Simulation summary

compound, symmetry, functional, result
SrBiTiNbO6, F-43m, r2SCAN meta-GGA, bulk elastic modulus 186 GPa
Rb9In5As8, Ccce, HSE06 hybrid DFT, computed band gap 1.16 eV